Crystal	Space group	Case	Theory	Remark	(2+/+) double donor level above the valence band [eV]	(2+/+) double donor level below the conduction band [eV]	(+/0) donor level above the valence band [eV]	(+/0) donor level below the conduction band [eV]
monoclinic bismuth selenide Bi2Se3	C2/m	V_Se center, lattice site 4i, frac. coords [0.43, 0, 0.14]	HSE	further charges may be stable	0.84	0.00	0.84	0.00